Calculated properties

Task: estimate the PET-MAD, on structures that it relaxed and DFT didn't result for the (100) surface of tetragonal La2BiN (P4/nmm) (remark: on (100), with the saddle 0.39 eV below the gas).
Answer: MLIP activation barrier Ea for NH3 dissociation from the gas phase at MLIP-optimized geometries 0.00 eV

Q: What does PET-MAD, on structures that it relaxed and DFT didn't give for the (10-12) surface of hexagonal Ca5As3 (P6_3/mcm) (remark: on (10−12), with the saddle 0.16 eV below the gas)?
A: The MLIP activation barrier Ea for NH3 dissociation from the gas phase at MLIP-optimized geometries is 0.00 eV.

Q: What does PET-MAD, on structures that it relaxed and DFT didn't give for the (010) surface of orthorhombic HfTiBC (Cmcm) (remark: on the Ti side of (010), with the saddle 0.44 eV below the gas)?
A: The MLIP activation barrier Ea for NH3 dissociation from the gas phase at MLIP-optimized geometries is 0.00 eV.

Task: estimate the PET-MAD, on structures that it relaxed and DFT didn't result for the (210) surface of orthorhombic Co3WN4 (Pmn2_1) (remark: on (210), with the saddle 0.21 eV below the gas).
Answer: MLIP activation barrier Ea for NH3 dissociation from the gas phase at MLIP-optimized geometries 0.00 eV